Calculated properties

gas-phase ion-pair formation e⁻ + Sn(NMe2)2 → Sn(NMe2)⁻ + NMe2⁺ (rearranged) + e⁻ by PBE0-D3(BJ)//ωB97X-D3(BJ) (remark: not checked against measurements) → E_th (thermochemical, 0 K) 7.59 eV
amorphous In-Zn oxide (In:Zn = 2:1), Zn atom (bonded to 3 O and 1 H; to 4 O without the defect; 1.75 Å from the defect) at two interstitial H from a split H2 (charge 0; as one H on metal and a hydroxyl; the metals nearest to either H are Zn at 1.6 Å, Zn at 1.7 Å, In at 2.6 Å, Zn at 2.6 Å and In at 2.6 Å) by r²SCAN (remark: not checked against measurements; a learned potential made the glass; with the core hole its sign may differ) → Zn 1s BE shift (initial state only) vs. mean Zn BE of the defect-free film -0.01 eV, initial-state ΔBE(Zn 1s) vs. the same atom without the defect -0.02 eV
polar α-In2Se3-type monolayer Al2Se3 covered with a monolayer of SnS2, commensurate 1×1 on 1×1 cell with the polar layer strained, its dipole moment away from SnS2, contact on its octahedrally coordinated side by HSE06 on r2SCAN+rVV10 geometries (remark: not checked against measurements) → calculated electronic band gap 1.96 eV
baddeleyite (zirconium oxide), Nb_Zr defect, charge 0, spin 1/2, about C1 symmetry, nucleus: O with 1 Nb at 2.05 Å and 2 Zr at 2.05 to 2.17 Å, 2.05 Å from the atom with the most spin by HSE → principal component of A(¹⁷O) with the smallest absolute value -4.54 MHz, ¹⁷O principal hyperfine coupling constant (middle by magnitude) 5.65 MHz, ¹⁷O principal hyperfine coupling constant (largest in magnitude) 6.38 MHz, core spin-polarisation contribution to A_iso(¹⁷O) 0.98 MHz
a free-standing (100) film of 8 cation layers cut from tetragonal (P42/nmc) Hf0.5Zr0.5O2, indexed on a 3.6 × 3.6 × 5.2 Å cell, Hf and Zr in alternate planes, with 1 HF taken up on each face per 37 Å² cell by r2SCAN+rVV10 (remark: not checked against measurements; it may have no barrier to the lower form; only metastable) → cation-plane spacing d(1–2), numbered from the outermost plane, mean of top and bottom 1.457 Å, cation-plane spacing d(2–3), numbered from the outermost plane, mean of top and bottom 2.035 Å, cation-plane spacing d(3–4), numbered from the outermost plane, mean of top and bottom 1.649 Å, cation-plane spacing d(4–5), numbered from the outermost plane, mean of top and bottom 1.923 Å
the reaction Si2H6* → SiH3SiH2* + H* on Si-terminated CoSi2(111) precovered with 5.4 Co per nm², 1.12 nm² cell by RPBE//rev-vdW-DF2 (remark: no saddle was found on the path; a reactant or product has no intact minimum) → energy at the proposed path's maximum minus that of the non-interacting adsorbed products 0.68 eV, barrier along the proposed path, relative to the gas-phase reactant -1.64 eV
clean InSb(110) surface, neutral C atom on Sb's site, 1.80 nm² surface cell by RPBE//r2SCAN+rVV10 (remark: r2SCAN+rVV10 missed its lab check) → E_seg (layer 6 → top layer), negative if favorable 0.42 eV, E_seg (layer 6 → layer 2), negative if favorable -0.09 eV, segregation energy from the 6th to the 3rd atomic layer, negative if favorable 0.14 eV, E_seg, 6th → 4th layer (negative if favorable) -0.02 eV
V_Ge center in the near-interface region of SiO2-on-Si0.5Ge0.5(001) with Si0.5Ge0.5 strained in plane to Si, z = 6.4 Å into Si0.5Ge0.5, with z = 0 at interface 1, site surrounded by 2 Ge and 2 Si nearest neighbours by HSE (remark: one site in one model; one charge is only metastable; the defect moves or rebonds away from this site; this method missed its lab check) → thermodynamic charge transition level ε(-3/-4) referenced to the Si0.5Ge0.5 valence band maximum 1.22 eV, E_c − E(-3/-4), Si0.5Ge0.5 -0.48 eV, thermodynamic charge-state transition energy (-3/-4) measured from the valence band top of amorphous SiO2 5.19 eV, CTL (-3/-4) depth below the a-SiO2 CBM 2.28 eV
ZrO2:Si,Ti (3.12 and 3.12 cat%, respectively) in the monoclinic P21/c phase, 0 GPa, Zr30SiTiO64 quasirandom supercell, single configuration by r2SCAN+rVV10 (remark: not checked against measurements) → Hill-averaged bulk modulus 197 GPa, arithmetic mean of the Voigt and Reuss shear moduli 83 GPa
c-elemental silicon, Sn_Si-Al_Si complex, net magnetization 1 μB (q = 0), 0 μB (q = -1) by HSE (remark: the pair isn't bound at some charges; from an extrapolated curve; such values missed their lab check) → reorganization energy in charge state 0, from the optimized geometry of charge state -1 0.11 eV, electron–phonon coupling strength (Huang–Rhys factor) in charge state 0, from the geometry of charge state -1 4.8
single C atom adsorbed on Ir(110) by GGA-PBEsol (remark: not checked against measurements) → atomic adsorption energy with respect to the isolated atom (negative means binding) -8.052 eV
rutile tin(IV) oxide (space group P42/mnm), Co_Sn defect, charge -1, spin 2, about D2h symmetry, nucleus: O with 1 Co at 2.01 Å and 2 Sn at 2.05 Å, 2.01 Å from the atom with the most spin, mean of 2 alike by HSE → ¹⁷O A_iso -18.4 MHz, axial component of the ¹⁷O hyperfine tensor, (A∥ − A_iso)/2 -3.34 MHz, electric quadrupole interaction constant eQV_zz/h of O-17 6.36 MHz, η_Q 0.07, Voronoi spin population of the atom 0.122 electrons, s-projected spin magnetization within the atom's PAW sphere 0.009 electrons
O_i point defect near the interface of a-Al2O3 on a-InGaZnO4, 4.1 Å into the amorphous InGaZnO4 from interface 2, bonded to 1 Ga + 1 O + 1 Zn at charge 0, bonded to 1 Al + 2 In + 1 Zn at charge -2 by HSE (remark: one site in one model; includes a wider rearrangement of the stack; not converged with the cell's size; its depth differs with its charge; this method missed its lab check; includes rebonding) → ΔQ (0/-2) 24.6 amu^½ Å
In-Ga-Zn oxide (amorphous, 3:2:1 metal atomic ratio), In atom (bonded to 6 O; 3.66 Å from the defect) at an O vacancy holding one H (charge +1; as H on metal; the missing O was bonded to 2 In, 1 Ga and 1 Zn; nearest metals Ga at 1.8 Å, Zn at 2.1 Å, In at 2.2 Å, In at 2.5 Å and In at 3.4 Å) by r²SCAN (remark: such values missed their lab check, which had only other elements; a learned potential made the glass) → indium-115 quadrupolar coupling C_Q 261 MHz, asymmetry parameter η of the electric field gradient tensor 0.57
β polymorph of Ga2O3 (C2/m) with 6.3×10²⁰ cerium atoms per cm³ in place of 1.67% of its gallium atoms, ordered array of neutral impurities, 6 nearest-neighbor O, pure host's r2SCAN lattice, spin-orbit coupling neglected by TASK on r2SCAN geometries (remark: not checked against measurements; dopant states pin the Fermi level, so the carrier count is an estimate) → VBM shift upon doping, with host-core alignment -0.007 eV, band-unfolding weight of the VBM state 84 %, Ce contribution to the valence band maximum 0.5 %, difference in valence band edge energy between spin channels (minority minus majority) -0.001 eV, E_C(doped) − E_C(undoped) with the host cores aligned 0.058 eV, CBM spectral weight 96 %
clean InN(0001)-(2×2) with In adatoms, reaction CH4(g) → CH3* + H* (dissociative adsorption; CH3 goes to the In rest atom and H to the In adatom) at an adatom and the nearest rest atom (bare In and bare In), 1.30 nm² surface cell by RPBE//r2SCAN+rVV10 (remark: r2SCAN+rVV10 missed its lab check on barriers; its electronic state is in doubt; the path was followed in a higher electronic state; the surface has already gained unpaired spins) → ΔE‡ (from the adsorbed state) 1.87 eV, E_a,overall (largest energy increase from any state to a later one) 2.04 eV
α-cristobalite SiO2(101) with single silanols (one OH per surface Si) at 4.9 per nm², reaction O-Ni(C5H5)* + H2 → O-NiH* + CpH (co-reactant's ligand exchange; following O-H* + NiCp2 → O-Ni(C5H5)* + CpH; the grafted Ni is bonded to one O of the surface), 1.63 nm² surface cell by r2SCAN+rVV10 (remark: not checked against measurements) → E_ads before reaction (negative = bound) -0.08 eV, ΔE_rxn from the separated reactants to the separated products 1.64 eV, overall reaction energy at the best site found, separated reactants to separated products 1.53 eV, reaction energy from separated reactants to adsorbed products, before desorption -0.05 eV, energy of desorption of the gaseous product 1.68 eV
AlSb (space group F-43m), N on Sb's site, charge -1, 1 unpaired electron, no free-carrier scattering, 1e20 defects/cm³ by PBEsol (partly with r2SCAN force constants) + T-matrix and Boltzmann transport (remark: the same calculation in r2SCAN missed its lab check on dopants that give free carriers; the defect's scattering is probably a little low; leaves out scattering by the defect's spin or reorientation) → relative lowering of the 300 K lattice thermal conductivity 54 %, additional thermal resistivity at 300 K 28 m K/kW
In-Ga-Zn oxide (amorphous, 4:1:1 metal atomic ratio), O atom (neighbours Zn at 1.97 Å (which has 5 O), In at 2.05 Å (5 O), In at 2.13 Å (6 O)), quenched structure 7, no defects, broadening of 1 eV, energy axis shifted so the ZnO peak matches experiment by r2SCAN with half a core hole (remark: such values missed their lab check; a learned potential made the glass) → X-ray absorption onset E_onset at the O K edge (0.25 Mb criterion) 531.07 eV, O K-edge XAS centroid (528–548 eV) 538.49 eV, O K-edge NEXAFS peak position (1st of 2) 534.4 eV, energy of the 2nd of 2 peaks in the O K-edge XANES 537.6 eV
clean Ru(0001) surface, C atom (bonded to 3 H and Pt; one of 3 alike) of intact adsorbed Pt(MeCp)Me3, surface concentration Γ = 0.99 nm⁻² by r2SCAN+rVV10 (remark: partly dissociated, with a bond stretched by over 18%; at best metastable, as a reacted form is lower) → d_min(C–H) 1.09 Å, d_max(C–H) 1.10 Å, interatomic distance between bonded C and Pt atoms 2.12 Å, height above the topmost non-hydrogen atom of the adsorbate-free surface 2.7 Å
loss of one H atom from adsorbed CH2C(C)CC to the Al/Ru-terminated RuAl(110) surface, leaving CHC(C)CC* and H* by harmonic transition-state theory on optB88-vdW//rev-vdW-DF2 (remark: the same calculation in rev-vdW-DF2 missed its lab check on barriers) → lg(k_fwd/s⁻¹) at 200 °C 2.2, lg(k_fwd/s⁻¹) at 300 °C 4.0, lg(k_fwd/s⁻¹) at 400 °C 5.4, log10 k_b (s⁻¹ per site, unit coverages) at 300 °C 9.3
W at the coincidence interface of Ir(111) with two sheets of graphene, most stable site, one solute atom per 0.83 nm², matched at 13:16 surface cells, rotated by 13.9°, graphene strained by -0.5% and -0.5% by r2SCAN+rVV10 (remark: an idealized interface, with no sites tried inside the graphene) → distance between the tungsten solute and its closest iridium neighbor 2.62 Å, Bader charge of solute W 1.44 e, Hirshfeld magnetic moment of the W solute 0.00 μ_B, atomic volume of the W solute (Voronoi) 13.7 Å3
hexagonal niobium disilicide (space group P6222), C40 structure, (11-20)[0001] shear, all other stress components relaxed by RPBE → τ_true(γ = 20.3%) 21.0 GPa
amorphous InGaZnO4 with 6.9 OH per nm², surface Ga atom (bonded to 3 O, and to N of the adsorbate; 1.4 Å below the adsorbate-free surface's top heavy atom) beside the adsorbed product of the step O-H* + O-Zr(C5H5)(NMe2)2* → (O)2Zr(C5H5)(NMe2)* + HNMe2 (earlier: ZrCp(NMe2)3 binds at O-H and loses NMe2 as HNMe2), coverage 0.86 per nm² by HSE06 ΔSCF on r2SCAN+rVV10 geometries (remark: its lab check passed, but had no case like this; one small patch, and a learned potential made the glass; the surface is metastable, as it has a lower form; the product may have lower forms) → gallium 2p3/2 core-electron binding energy shift (ΔCEBE) from the same level in the substrate 1.05 eV